Relaxed structures from a DFT study of interstitial H in ZrSiO4 (I41/amd)

They can include metastable forms and reference structures, such as a clean host or a free molecule. Learned potentials proposed many of the starting structures, and made any amorphous part.

A periodic cell (HO120Si30Zr30, charge -1), relaxed in HSE06:
181
Lattice="-9.9342 3.3114 -8.982 3.3114 9.9342 8.982 9.9342 -3.3114 -8.982" pbc="T T T"
O -0.008 0.441 -16.769
Si 0.002 1.662 -15.707
O -1.214 1.665 -14.631
O 1.215 1.66 -14.629
Zr -3.303 1.657 -14.223
O 3.315 -0.432 -13.789
O -0.006 3.754 -13.143
Zr -0.001 1.659 -12.713
O -4.503 1.655 -12.346
O -2.09 1.655 -12.295
O 2.093 1.662 -12.3
O 2.091 4.942 -11.651
Zr 6.627 -1.653 -11.23
Si -3.322 1.654 -11.235
Si 3.31 1.664 -11.227
Zr 0.006 4.967 -11.224
O -0.006 0.442 -10.799
O -6.509 2.899 -10.842
O -0.012 2.872 -10.807
O 3.306 0.445 -10.156
O -3.332 2.872 -10.161
O 3.314 2.877 -10.148
O 3.197 7.035 -10.117
Si -0.026 1.659 -9.724
Si 6.622 1.66 -9.734
Zr -3.317 4.967 -9.734
Zr 3.304 4.992 -9.721
O 5.411 -1.655 -9.316
O 7.836 -1.638 -9.309
O -5.402 4.992 -9.307
O -1.221 4.968 -9.309
O 1.207 4.951 -9.305
O 5.412 5.002 -9.307
O -1.248 1.661 -8.659
O 1.198 1.663 -8.656
O 5.406 1.655 -8.658
O 1.191 8.279 -8.612
Zr -3.401 1.654 -8.26
Si 6.622 -1.651 -8.234
Zr 3.302 1.664 -8.243
Si -6.619 4.968 -8.233
Si -0.008 4.963 -8.23
Zr 3.288 8.279 -8.198
O 3.332 -0.437 -7.838
O -3.33 3.75 -7.82
O 3.318 3.755 -7.809
O -3.305 6.18 -7.815
O 3.305 6.184 -7.785
O 6.624 -0.436 -7.158
O 6.617 3.743 -7.162
O -0.009 3.751 -7.152
O -6.634 6.19 -7.161
O -0.004 6.179 -7.154
O -6.607 3.77 -7.137
O 6.642 6.164 -7.134
Zr -0.026 1.652 -6.744
Zr 6.621 1.66 -6.739
Si -3.313 4.963 -6.74
Si 3.318 4.962 -6.722
Zr -0.009 8.277 -6.736
O -4.532 1.649 -6.328
O -2.108 1.664 -6.323
O 2.091 1.66 -6.332
O 4.524 1.664 -6.327
O 8.719 1.663 -6.315
O -4.527 8.274 -6.329
O -2.098 8.269 -6.327
O 2.082 8.278 -6.294
O 4.514 8.279 -6.261
O -4.525 4.975 -5.659
O -2.097 4.96 -5.662
O 8.731 4.959 -5.653
O 2.098 4.959 -5.649
O 4.532 4.962 -5.645
Si 3.305 1.661 -5.254
Si -3.314 8.272 -5.251
Si -3.316 1.655 -5.246
Si 9.935 1.66 -5.237
Zr -6.622 4.966 -5.24
Zr 0.002 4.963 -5.237
Zr 6.649 4.971 -5.232
Si 3.295 8.277 -5.212
O 6.627 0.444 -4.823
O -0.02 0.459 -4.843
O 0.005 2.88 -4.814
O 6.631 2.871 -4.825
O -6.612 7.056 -4.815
O -0.001 7.059 -4.819
O 6.629 7.059 -4.805
O -0.001 9.49 -4.819
O 3.318 0.438 -4.191
O -3.328 2.873 -4.169
O 3.305 2.867 -4.167
O 9.952 2.873 -4.156
O -3.315 7.062 -4.169
O -3.303 9.494 -4.189
O 3.29 7.06 -4.139
O 3.289 9.496 -4.139
Si -0.005 1.655 -3.747
Si 6.63 1.659 -3.746
Zr -3.313 4.971 -3.742
Zr 3.32 4.959 -3.734
Zr 10.024 4.969 -3.717
Si -6.626 8.278 -3.743
Si 0.001 8.274 -3.742
Si 6.622 8.281 -3.742
O -5.407 4.972 -3.321
O -1.216 4.968 -3.321
O 1.217 4.968 -3.318
O 5.425 4.96 -3.321
O 7.871 4.962 -3.318
O 1.211 1.621 -2.669
O -1.223 1.68 -2.674
O 5.415 1.672 -2.671
O 7.844 1.655 -2.668
O -5.41 8.311 -2.666
O -1.213 8.261 -2.668
O 1.212 8.278 -2.661
O 5.405 8.28 -2.665
O 7.837 8.281 -2.662
Zr 3.319 1.631 -2.256
Si 6.649 4.964 -2.253
Zr -3.304 8.301 -2.251
Si 0.001 4.963 -2.243
Zr 3.308 8.278 -2.235
O -3.198 10.345 -1.859
O 3.308 3.746 -1.828
O -3.313 3.755 -1.83
O 9.955 3.751 -1.815
O -3.315 6.186 -1.827
O 3.316 6.178 -1.82
O 9.955 6.186 -1.817
H -4.967 11.59 -1.497
O 0.004 3.748 -1.168
O 6.635 3.751 -1.169
O 0.001 6.179 -1.165
O 6.629 6.181 -1.177
O -0.021 10.372 -1.177
Zr 6.626 8.279 -0.759
Si -3.506 11.589 -0.807
Zr -0.007 1.633 -0.743
Si 3.312 4.958 -0.749
Si 9.945 4.969 -0.742
Zr -0.005 8.276 -0.746
O 2.099 1.623 -0.328
O -2.088 8.255 -0.321
O 2.097 8.276 -0.333
O 4.529 8.277 -0.329
O -2.096 4.966 0.326
O 2.096 4.962 0.326
O 4.53 4.961 0.323
O 8.713 4.968 0.318
O -2.186 11.589 0.288
O -4.533 11.589 0.502
Zr 0.002 4.963 0.748
Zr 6.623 4.964 0.736
Si 3.312 8.277 0.747
Si -3.306 8.279 0.752
O 6.645 7.061 1.145
O 0.004 2.872 1.175
O 0.017 7.062 1.175
O -0.005 9.491 1.167
O 3.308 7.055 1.812
O 9.935 7.067 1.825
O 3.305 9.498 1.811
Zr 3.31 4.968 2.246
Si 6.639 8.28 2.218
Zr -3.319 11.589 2.239
Si 0.005 8.28 2.252
O 1.213 4.96 2.665
O 1.22 8.285 3.334
O 5.42 8.278 3.267
O 7.852 8.279 3.3
Zr 3.319 8.279 3.748
O 3.296 6.164 4.143
O 0.005 10.377 4.821
Zr 6.646 8.278 5.204
O 4.533 8.28 5.485
O 2.186 8.279 5.7
Si 3.506 8.279 6.795
O 3.197 9.523 7.847

A periodic cell (HO120Si30Zr30, net moment 1 μB), relaxed in HSE06:
181
Lattice="-9.9342 3.3114 -8.982 3.3114 9.9342 8.982 9.9342 -3.3114 -8.982" pbc="T T T"
O 0.002 0.45 -16.794
Si -0.001 1.667 -15.716
O -1.216 1.658 -14.64
O 1.216 1.663 -14.643
Zr -3.315 1.651 -14.219
O 3.305 -0.435 -13.797
O -0.002 3.758 -13.145
Zr -0.004 1.659 -12.723
O -4.533 1.657 -12.31
O -2.105 1.652 -12.307
O 2.091 1.681 -12.307
O 2.097 4.99 -11.659
Zr 6.621 -1.656 -11.225
Si -3.321 1.655 -11.23
Si 3.305 1.676 -11.222
Zr -0.01 4.958 -11.235
O -0.029 0.443 -10.821
O -6.628 2.871 -10.805
O -0.022 2.87 -10.814
O 3.297 0.426 -10.193
O -3.325 2.874 -10.158
O 3.308 2.908 -10.158
O 3.309 7.077 -10.168
Zr 3.319 5.001 -9.806
Si -0.046 1.651 -9.732
Si 6.65 1.66 -9.726
Zr -3.308 4.959 -9.731
O 5.414 -1.668 -9.314
O 7.843 -1.658 -9.309
O 1.264 4.92 -9.278
O -5.405 4.965 -9.312
O -1.19 4.966 -9.321
O 5.403 5.009 -9.326
O -1.277 1.655 -8.673
O 1.223 8.283 -8.656
O 1.126 1.633 -8.638
O 5.47 1.659 -8.633
Si 6.625 -1.667 -8.235
Zr 3.286 1.571 -8.238
Zr -3.325 1.653 -8.23
Si -6.622 4.968 -8.235
Si 0.017 4.958 -8.233
Zr 3.308 8.314 -8.238
O 3.279 -0.548 -7.834
O -3.313 3.746 -7.815
O -3.307 6.167 -7.815
O 3.274 6.206 -7.834
O 3.638 3.796 -7.681
H 4.604 3.632 -7.596
O 6.632 -0.455 -7.152
O -6.628 3.752 -7.158
O 6.487 3.771 -7.176
O -6.622 6.181 -7.157
O 0.012 6.179 -7.162
O 6.641 6.196 -7.157
O -0.011 3.752 -7.149
Zr 0.004 1.65 -6.752
Zr 6.619 1.625 -6.75
Si -3.316 4.957 -6.734
Si 3.334 5.112 -6.667
Zr -0.001 8.273 -6.737
O 4.546 1.63 -6.28
O -4.532 1.66 -6.31
O -2.1 1.651 -6.316
O 2.078 1.659 -6.28
O 8.717 1.668 -6.318
O -4.528 8.257 -6.311
O -2.09 8.251 -6.311
O 2.097 8.285 -6.317
O 4.524 8.269 -6.315
O -4.531 4.96 -5.659
O -2.102 4.965 -5.656
O 2.092 4.96 -5.677
O 8.708 4.953 -5.673
O 4.539 5.102 -5.607
Si -3.311 1.654 -5.238
Si 3.311 1.656 -5.232
Si 9.932 1.662 -5.243
Zr -6.626 4.971 -5.234
Zr -0.019 4.959 -5.24
Zr 6.638 4.981 -5.218
Si -3.31 8.266 -5.24
Si 3.309 8.285 -5.235
O -0.005 0.438 -4.817
O 6.633 0.438 -4.818
O -0.01 2.878 -4.815
O 6.626 2.88 -4.827
O -6.628 7.068 -4.826
O 0.007 7.057 -4.821
O 6.636 7.069 -4.815
O -0.001 9.489 -4.821
O -3.313 2.868 -4.159
O 3.328 2.885 -4.163
O 9.931 2.874 -4.161
O -3.314 7.056 -4.157
O 3.287 7.07 -4.156
O -3.305 9.482 -4.163
O 3.319 9.501 -4.165
O 3.306 0.443 -4.148
Si 6.623 1.661 -3.751
Si -6.626 8.289 -3.763
Si -0.001 1.658 -3.746
Zr -3.318 4.962 -3.734
Zr 3.314 4.971 -3.706
Zr 9.942 4.967 -3.742
Si 0.004 8.274 -3.745
Si 6.625 8.284 -3.736
O -5.412 4.985 -3.322
O -1.214 4.974 -3.323
O 1.218 4.966 -3.329
O 5.417 4.961 -3.308
O 7.846 4.965 -3.32
O -1.215 1.656 -2.664
O 1.216 1.663 -2.669
O 5.411 1.66 -2.668
O 7.84 1.66 -2.67
O -5.411 8.297 -2.684
O -1.214 8.272 -2.669
O 1.215 8.283 -2.665
O 5.402 8.266 -2.67
O 7.842 8.279 -2.664
Zr -3.298 8.276 -2.26
Zr 3.314 1.651 -2.248
Si 0.005 4.973 -2.249
Si 6.634 4.963 -2.236
Zr 3.313 8.286 -2.245
O 9.953 3.74 -1.82
O -3.294 3.756 -1.827
O 3.313 3.751 -1.821
O -3.303 6.187 -1.825
O 3.31 6.177 -1.823
O 9.938 6.175 -1.828
O -3.309 10.373 -1.829
O 6.637 3.741 -1.169
O 0.01 3.756 -1.174
O 0.015 6.188 -1.175
O 6.633 6.176 -1.164
O -0.022 10.371 -1.175
Zr 0.002 1.672 -0.754
Zr 0.007 8.281 -0.751
Si -3.318 11.589 -0.75
Si 3.317 4.964 -0.743
Si 9.94 4.961 -0.749
Zr 6.62 8.276 -0.738
O 2.097 1.657 -0.33
O -2.093 8.267 -0.326
O 2.092 8.283 -0.329
O 4.516 8.263 -0.341
O -2.055 4.979 0.321
O 2.103 4.966 0.331
O 4.533 4.957 0.328
O 8.728 4.953 0.329
O -4.537 11.586 0.325
O -2.108 11.593 0.331
Zr 6.63 4.946 0.747
Zr 0.01 4.973 0.749
Si -3.31 8.31 0.736
Si 3.31 8.274 0.745
O 0.001 2.878 1.168
O 6.627 6.991 1.188
O 0.006 7.064 1.165
O -0.009 9.492 1.168
O 3.312 7.056 1.817
O 9.934 7.053 1.825
O 3.3 9.48 1.832
Zr 3.316 4.967 2.24
Si 6.617 8.217 2.248
Si -0.001 8.277 2.242
Zr -3.31 11.601 2.25
O 1.217 4.97 2.667
O 5.407 8.242 3.334
O 1.208 8.276 3.325
O 7.834 8.257 3.326
Zr 3.312 8.287 3.734
O 3.308 6.191 4.149
O -0.005 10.37 4.819
Zr 6.622 8.278 5.236
O 2.096 8.289 5.654
O 4.527 8.289 5.657
Si 3.312 8.299 6.727
O 3.311 9.506 7.812

A periodic cell (HO120Si30Zr30, charge +1), relaxed in HSE06:
181
Lattice="-9.9342 3.3114 -8.982 3.3114 9.9342 8.982 9.9342 -3.3114 -8.982" pbc="T T T"
O 0.005 0.451 -16.792
Si 0.002 1.668 -15.715
O -1.215 1.661 -14.64
O 1.216 1.663 -14.636
Zr -3.307 1.647 -14.217
O 3.306 -0.434 -13.796
O -0.001 3.758 -13.144
Zr 0 1.66 -12.723
O -4.525 1.658 -12.307
O -2.095 1.652 -12.304
O 2.093 1.677 -12.29
O 2.101 4.98 -11.654
Zr 6.625 -1.658 -11.226
Si -3.311 1.655 -11.228
Si 3.304 1.676 -11.208
Zr -0.011 4.964 -11.234
O 0.002 0.443 -10.805
O -6.625 2.871 -10.81
O -0.004 2.876 -10.806
O -3.306 2.87 -10.151
O 3.31 7.082 -10.17
O 3.296 0.432 -10.15
O 3.304 2.876 -10.1
Zr 3.317 5.02 -9.81
Si -0.006 1.66 -9.731
Si 6.609 1.659 -9.726
Zr -3.308 4.958 -9.728
O 5.404 -1.662 -9.309
O 7.838 -1.658 -9.312
O 1.266 4.92 -9.275
O -5.405 4.964 -9.313
O -1.189 4.969 -9.32
O 5.395 5.005 -9.323
O 1.217 1.663 -8.654
O 5.382 1.652 -8.654
O 1.223 8.282 -8.654
O -1.215 1.656 -8.649
Si 6.623 -1.665 -8.236
Zr 3.282 1.517 -8.24
Zr -3.316 1.653 -8.234
Si -6.621 4.968 -8.234
Si 0.016 4.96 -8.232
Zr 3.31 8.315 -8.235
O 3.306 -0.488 -7.819
O -3.309 3.746 -7.813
O -3.311 6.17 -7.811
O 3.281 6.183 -7.842
O 3.617 3.749 -7.678
H 4.593 3.619 -7.603
O 6.62 -0.447 -7.158
O 0 3.747 -7.153
O -6.627 3.753 -7.155
O 6.461 3.757 -7.188
O -6.62 6.182 -7.156
O 0.008 6.178 -7.158
O 6.642 6.188 -7.154
Zr 6.634 1.625 -6.731
Zr -0.016 1.657 -6.73
Si -3.317 4.957 -6.732
Si 3.327 5.095 -6.669
Zr 0 8.275 -6.737
O 4.527 1.611 -6.324
O -4.53 1.66 -6.317
O -2.1 1.654 -6.312
O 2.107 1.663 -6.339
O 8.717 1.668 -6.317
O -4.527 8.27 -6.315
O -2.094 8.266 -6.315
O 2.1 8.281 -6.318
O 4.524 8.268 -6.316
O 8.706 4.947 -5.676
O -4.531 4.961 -5.652
O -2.102 4.962 -5.655
O 2.086 4.955 -5.678
O 4.535 5.086 -5.616
Si -3.317 1.655 -5.236
Si 3.313 1.655 -5.242
Si 9.936 1.661 -5.241
Zr -6.626 4.971 -5.235
Zr -0.023 4.968 -5.238
Zr 6.635 4.982 -5.221
Si -3.311 8.271 -5.24
Si 3.31 8.285 -5.234
O 0.007 0.447 -4.824
O 6.631 0.439 -4.822
O 0 2.874 -4.822
O 6.616 2.871 -4.835
O -6.628 7.067 -4.827
O 0.003 7.06 -4.819
O 6.635 7.067 -4.817
O 0.002 9.49 -4.82
O 3.3 0.444 -4.163
O -3.316 2.869 -4.156
O 3.327 2.884 -4.182
O 9.937 2.874 -4.161
O -3.312 7.061 -4.157
O 3.29 7.068 -4.155
O -3.308 9.489 -4.164
O 3.319 9.5 -4.159
Si -6.626 8.286 -3.764
Si 0.002 1.661 -3.742
Si 6.622 1.659 -3.747
Zr -3.321 4.964 -3.734
Zr 3.31 4.973 -3.707
Zr 9.942 4.967 -3.742
Si 0.003 8.276 -3.743
Si 6.624 8.282 -3.742
O -5.414 4.985 -3.303
O -1.222 4.971 -3.321
O 1.211 4.967 -3.326
O 5.414 4.956 -3.313
O 7.843 4.956 -3.324
O -1.214 1.658 -2.667
O 1.218 1.668 -2.667
O 5.408 1.655 -2.669
O 7.839 1.661 -2.671
O -5.413 8.287 -2.68
O -1.214 8.277 -2.665
O 1.215 8.281 -2.662
O 5.407 8.265 -2.666
O 7.836 8.277 -2.661
Zr -3.297 8.28 -2.258
Zr 3.314 1.652 -2.245
Si 6.631 4.949 -2.242
Si -0.004 4.972 -2.247
Zr 3.309 8.285 -2.244
O 9.955 3.743 -1.82
O -3.317 3.754 -1.819
O 3.312 3.753 -1.827
O -3.325 6.19 -1.816
O 3.313 6.18 -1.822
O 9.933 6.177 -1.828
O -3.309 10.374 -1.829
O 6.633 3.737 -1.164
O -0.007 3.759 -1.167
O -0.002 6.186 -1.169
O 6.631 6.166 -1.169
O -0.004 10.374 -1.168
Zr 0.002 1.671 -0.75
Zr 6.623 8.238 -0.766
Si -3.313 11.59 -0.75
Si 3.313 4.965 -0.743
Si 9.94 4.963 -0.748
Zr 0.007 8.281 -0.748
O 2.098 1.659 -0.331
O -2.098 8.266 -0.325
O 2.1 8.283 -0.331
O 4.532 8.275 -0.331
O -2.115 4.979 0.341
O 2.096 4.966 0.329
O 4.53 4.961 0.329
O 8.725 4.958 0.33
O -4.531 11.585 0.326
O -2.099 11.593 0.328
Zr 0.001 4.973 0.745
Si -3.316 8.305 0.735
Si 3.316 8.279 0.746
Zr 6.628 4.944 0.752
O -0.003 2.88 1.169
O 6.627 7.033 1.166
O 0.002 7.064 1.164
O -0.002 9.494 1.167
O 3.311 7.065 1.821
O 9.937 7.058 1.827
O 3.32 9.497 1.823
Zr 3.312 4.967 2.238
Si -0.001 8.278 2.242
Zr -3.308 11.6 2.246
Si 6.625 8.233 2.253
O 1.214 4.97 2.661
O 1.21 8.283 3.322
O 5.408 8.263 3.32
O 7.841 8.266 3.322
Zr 3.311 8.284 3.734
O 3.308 6.191 4.151
O -0.009 10.371 4.819
Zr 6.625 8.278 5.24
O 2.098 8.296 5.652
O 4.529 8.292 5.652
Si 3.314 8.306 6.724
O 3.315 9.508 7.814

A periodic cell (HO120Si30Zr30, charge -1, net moment 2 μB), relaxed in HSE06:
181
Lattice="-9.9342 3.3114 -8.982 3.3114 9.9342 8.982 9.9342 -3.3114 -8.982" pbc="T T T"
O 0.005 0.449 -16.789
Si 0.003 1.667 -15.715
O -1.214 1.66 -14.643
O 1.217 1.664 -14.638
Zr -3.308 1.65 -14.219
O 3.309 -0.43 -13.793
O -0.005 3.754 -13.144
Zr -0.001 1.659 -12.72
O -2.1 1.648 -12.302
O -4.527 1.657 -12.31
O 2.091 1.672 -12.294
O 2.105 4.981 -11.663
Zr 6.624 -1.657 -11.226
Si -3.317 1.652 -11.228
Si 3.299 1.669 -11.208
Zr -0.005 4.962 -11.23
O -0.005 0.442 -10.806
O -6.621 2.876 -10.807
O -0.003 2.869 -10.808
O 3.295 0.423 -10.16
O -3.317 2.868 -10.154
O 3.3 7.093 -10.164
O 3.29 2.87 -10.107
Zr 3.317 5.014 -9.812
Si -0.011 1.656 -9.728
Si 6.625 1.659 -9.726
Zr -3.309 4.958 -9.731
O 5.409 -1.672 -9.313
O 7.838 -1.662 -9.308
O 1.25 4.919 -9.275
O -5.409 4.963 -9.31
O -1.199 4.966 -9.318
O 5.404 5.013 -9.327
O 5.411 1.649 -8.654
O -1.23 1.655 -8.659
O 1.222 8.289 -8.653
O 1.193 1.651 -8.644
Si 6.621 -1.671 -8.235
Zr 3.289 1.539 -8.24
Zr -3.314 1.654 -8.231
Si -6.624 4.966 -8.234
Si 0.008 4.959 -8.233
Zr 3.311 8.312 -8.242
O 3.308 -0.501 -7.826
O -3.309 3.747 -7.81
O -3.308 6.172 -7.811
O 3.279 6.191 -7.84
O 3.633 3.763 -7.676
H 4.608 3.626 -7.596
O 6.62 -0.457 -7.157
O -6.63 3.753 -7.154
O 6.46 3.762 -7.187
O -6.624 6.181 -7.158
O 0.003 6.181 -7.162
O 6.644 6.19 -7.157
O -0.016 3.752 -7.15
Zr 6.626 1.625 -6.74
Zr -0.011 1.655 -6.737
Si -3.316 4.96 -6.732
Si 3.332 5.102 -6.671
Zr -0.001 8.273 -6.736
O 4.524 1.614 -6.308
O -4.534 1.659 -6.314
O -2.107 1.652 -6.31
O 2.095 1.662 -6.326
O 8.72 1.663 -6.318
O -4.527 8.266 -6.316
O -2.094 8.263 -6.312
O 2.099 8.28 -6.32
O 4.522 8.264 -6.315
O -4.531 4.962 -5.656
O -2.104 4.966 -5.654
O 2.088 4.956 -5.685
O 8.713 4.951 -5.677
O 4.536 5.095 -5.613
Si -3.321 1.654 -5.236
Si 3.305 1.653 -5.241
Si 9.933 1.658 -5.24
Zr -6.626 4.971 -5.233
Zr -0.02 4.965 -5.239
Zr 6.636 4.983 -5.22
Si -3.312 8.27 -5.24
Si 3.307 8.282 -5.236
O 0.007 0.446 -4.819
O 6.634 0.437 -4.818
O 0.002 2.876 -4.818
O 6.626 2.872 -4.834
O -6.622 7.068 -4.828
O 0.01 7.063 -4.82
O 6.638 7.074 -4.814
O 0.005 9.492 -4.821
O 3.295 0.442 -4.159
O -3.322 2.868 -4.157
O 3.321 2.881 -4.177
O 9.933 2.871 -4.161
O -3.315 7.059 -4.16
O 3.284 7.069 -4.155
O -3.309 9.488 -4.167
O 3.318 9.499 -4.165
Si -6.619 8.287 -3.765
Si 0.004 1.661 -3.743
Si 6.626 1.661 -3.75
Zr -3.321 4.965 -3.733
Zr 3.31 4.971 -3.709
Zr 9.94 4.965 -3.743
Si 0.008 8.278 -3.744
Si 6.627 8.287 -3.738
O -5.418 4.984 -3.303
O -1.223 4.97 -3.321
O 1.209 4.967 -3.324
O 5.413 4.954 -3.312
O 7.843 4.957 -3.318
O -1.213 1.659 -2.669
O 1.218 1.669 -2.666
O 5.41 1.657 -2.675
O 7.839 1.662 -2.669
O -5.405 8.287 -2.685
O -1.208 8.278 -2.669
O 1.219 8.286 -2.664
O 5.407 8.269 -2.67
O 7.839 8.28 -2.66
Zr -3.299 8.281 -2.258
Zr 3.315 1.654 -2.246
Si -0.006 4.971 -2.248
Si 6.629 4.95 -2.241
Zr 3.311 8.285 -2.245
O 9.959 3.748 -1.819
O -3.306 3.753 -1.819
O 3.315 3.752 -1.822
O -3.313 6.186 -1.821
O 3.315 6.179 -1.823
O 9.938 6.179 -1.828
O -3.301 10.382 -1.829
O 6.628 3.738 -1.165
O -0.007 3.758 -1.17
O 0 6.187 -1.174
O 6.629 6.166 -1.17
O -0.012 10.372 -1.169
Zr 6.621 8.249 -0.754
Zr 0.005 8.28 -0.75
Si -3.309 11.594 -0.75
Zr 0.001 1.672 -0.749
Si 3.317 4.966 -0.743
Si 9.943 4.967 -0.749
O 2.096 1.655 -0.329
O -2.092 8.265 -0.318
O 2.095 8.28 -0.332
O 4.523 8.266 -0.33
O -2.095 4.983 0.335
O 2.101 4.967 0.327
O 4.533 4.963 0.328
O 8.727 4.96 0.325
O -4.53 11.592 0.323
O -2.1 11.595 0.331
Zr 6.629 4.948 0.748
Zr 0.001 4.974 0.749
Si -3.315 8.307 0.735
Si 3.309 8.273 0.746
O 0.004 2.876 1.169
O 6.629 7.026 1.174
O 0.01 7.068 1.165
O 0.002 9.496 1.168
O 3.307 7.057 1.819
O 9.934 7.052 1.826
O 3.307 9.484 1.825
Zr 3.312 4.967 2.238
Si 6.627 8.235 2.25
Si 0.004 8.28 2.242
Zr -3.309 11.598 2.249
O 1.217 4.968 2.67
O 1.212 8.282 3.325
O 5.411 8.26 3.319
O 7.842 8.265 3.323
Zr 3.312 8.286 3.734
O 3.315 6.191 4.15
O -0.012 10.372 4.82
Zr 6.623 8.279 5.24
O 2.096 8.297 5.651
O 4.527 8.292 5.658
Si 3.309 8.307 6.726
O 3.312 9.513 7.811

A periodic cell (HO120Si30Zr30, net moment 1 μB), relaxed in HSE06:
181
Lattice="-9.9342 3.3114 -8.982 3.3114 9.9342 8.982 9.9342 -3.3114 -8.982" pbc="T T T"
O -0.001 0.444 -16.792
Si 0.002 1.662 -15.717
O -1.214 1.66 -14.641
O 1.217 1.662 -14.64
Zr -3.305 1.662 -14.223
O 3.313 -0.435 -13.797
O -0.006 3.755 -13.146
Zr 0.001 1.66 -12.723
O -4.517 1.674 -12.32
O -2.092 1.657 -12.305
O 2.097 1.66 -12.305
O 2.092 4.948 -11.651
Zr 6.624 -1.655 -11.227
Si -3.311 1.66 -11.231
Si 3.313 1.656 -11.229
Zr -0.002 4.97 -11.228
O 0.003 0.444 -10.806
O -6.626 2.87 -10.815
O -0.003 2.874 -10.81
O 3.311 0.442 -10.151
O -3.311 2.875 -10.153
O 3.317 2.872 -10.152
O 3.168 7.052 -10.152
Si -0.001 1.66 -9.731
Si 6.623 1.655 -9.731
Zr -3.313 4.97 -9.732
Zr 3.298 4.959 -9.729
O 5.41 -1.652 -9.312
O 7.84 -1.655 -9.31
O -5.409 4.969 -9.312
O -1.22 4.971 -9.311
O 1.209 4.957 -9.309
O 5.408 5.001 -9.317
O -1.217 1.66 -8.655
O 1.216 1.663 -8.655
O 5.407 1.656 -8.655
O 1.204 8.297 -8.638
Si 6.624 -1.652 -8.234
Zr -3.317 1.66 -8.236
Zr 3.311 1.657 -8.234
Si -6.622 4.971 -8.232
Si -0.006 4.969 -8.233
Zr 3.295 8.287 -8.216
O 3.316 -0.437 -7.819
O -3.31 3.756 -7.815
O 3.315 3.757 -7.816
O -3.314 6.186 -7.814
O 3.313 6.189 -7.814
O 6.625 -0.435 -7.158
O -0.006 3.756 -7.154
O 6.61 3.755 -7.16
O -6.623 6.19 -7.158
O -0.001 6.186 -7.159
O 6.634 6.185 -7.154
O -6.619 3.763 -7.147
Zr -0.002 1.66 -6.738
Zr 6.623 1.661 -6.738
Si -3.311 4.971 -6.737
Si 3.313 4.973 -6.737
Zr -0.008 8.283 -6.736
O -4.523 1.659 -6.315
O -2.095 1.659 -6.318
O 2.097 1.661 -6.32
O 4.527 1.66 -6.319
O 8.718 1.664 -6.318
O -4.529 8.285 -6.318
O -2.1 8.282 -6.315
O 2.094 8.285 -6.314
O 4.522 8.282 -6.306
O -4.525 4.97 -5.658
O -2.096 4.973 -5.659
O 2.096 4.971 -5.662
O 4.527 4.973 -5.658
O 8.716 4.966 -5.661
Si -3.308 1.658 -5.239
Si 3.311 1.662 -5.243
Si 9.933 1.66 -5.24
Zr -6.621 4.972 -5.239
Zr 0.001 4.971 -5.24
Zr 6.624 4.971 -5.24
Si -3.316 8.284 -5.24
Si 3.308 8.283 -5.233
O 6.626 0.447 -4.824
O -0.003 0.451 -4.83
O 0.001 2.878 -4.818
O 6.621 2.876 -4.821
O -6.611 7.067 -4.818
O 0.004 7.066 -4.823
O 6.624 7.066 -4.816
O -0.002 9.498 -4.818
O 3.313 0.444 -4.168
O -3.308 2.874 -4.162
O 3.31 2.874 -4.163
O 9.937 2.874 -4.161
O -3.316 7.068 -4.162
O 3.306 7.066 -4.158
O -3.315 9.5 -4.163
O 3.308 9.498 -4.158
Si 0 1.659 -3.745
Si 6.622 1.66 -3.744
Zr -3.311 4.967 -3.745
Zr 3.311 4.97 -3.742
Zr 9.939 4.971 -3.742
Si -6.624 8.284 -3.743
Si 0.003 8.28 -3.744
Si 6.623 8.282 -3.741
O -5.405 4.969 -3.322
O -1.216 4.973 -3.323
O 1.215 4.97 -3.324
O 5.407 4.969 -3.323
O 7.839 4.968 -3.323
O -1.214 1.656 -2.665
O 1.216 1.654 -2.667
O 5.406 1.658 -2.668
O 7.837 1.661 -2.666
O -5.41 8.313 -2.66
O -1.212 8.268 -2.668
O 1.217 8.282 -2.666
O 5.407 8.281 -2.665
O 7.839 8.282 -2.664
Zr 3.311 1.657 -2.246
Si 0.001 4.969 -2.246
Si 6.623 4.969 -2.247
Zr -3.3 8.27 -2.248
Zr 3.311 8.282 -2.244
O -3.309 3.753 -1.827
O 3.31 3.753 -1.826
O 9.937 3.754 -1.822
O -3.316 6.183 -1.826
O 3.311 6.184 -1.826
O 9.932 6.185 -1.824
O -3.169 10.363 -1.825
H -4.968 10.948 -1.498
O 0 3.752 -1.171
O 6.62 3.754 -1.169
O 0.003 6.183 -1.168
O 6.622 6.184 -1.17
O -0.004 10.377 -1.174
Zr 6.625 8.28 -0.751
Zr 0.001 1.657 -0.75
Si 3.31 4.969 -0.749
Si 9.932 4.971 -0.746
Zr 0 8.281 -0.75
Si -3.318 11.593 -0.746
O 2.096 1.655 -0.327
O -2.094 8.259 -0.326
O 2.096 8.282 -0.331
O 4.528 8.28 -0.33
O -2.096 4.97 0.328
O 2.095 4.969 0.328
O 4.526 4.97 0.327
O 8.713 4.968 0.328
O -2.096 11.613 0.333
O -4.505 11.603 0.387
Zr 0 4.971 0.748
Zr 6.619 4.969 0.746
Si -3.312 8.284 0.748
Si 3.312 8.282 0.745
O 0.001 2.874 1.167
O 0.003 7.065 1.167
O 6.629 7.066 1.163
O -0.006 9.497 1.164
O 3.31 7.066 1.821
O 9.931 7.069 1.828
O 3.311 9.499 1.819
Zr 3.309 4.972 2.246
Si -0.004 8.282 2.243
Si 6.625 8.281 2.238
Zr -3.306 11.597 2.254
O 1.214 4.966 2.665
O 1.211 8.285 3.32
O 5.411 8.282 3.311
O 7.839 8.284 3.319
Zr 3.305 8.286 3.733
O 3.297 6.185 4.159
O 0 10.378 4.821
Zr 6.638 8.287 5.221
O 4.504 8.292 5.6
O 2.095 8.301 5.654
Si 3.316 8.281 6.733
O 3.314 9.492 7.82
